crystal, system, theory, remark, log10 k_fwd (s⁻¹) at 200 °C, log10 k_fwd (s⁻¹) at 300 °C, log10 k_fwd (s⁻¹) at 400 °C, "log₁₀(k_−1/s⁻¹), reverse step, per site with θ = 1 for each reacting adsorbate, T = 300 °C", log10 of the fraction of gas-phase collisions with the surface that lead to reaction at 300 °C
"TaSi2(10-12) surface reaction SiH4* → SiH3* + H* (Si-terminated slab, 11.8 at./nm² of preadsorbed Si)", slab cell with a surface area of 1.53 nm², harmonic transition-state theory on optB88-vdW//rev-vdW-DF2, the same calculation in rev-vdW-DF2 missed its lab check on clean surfaces' barriers, 5.8, 6.9, 7.6, -1.8, -4.2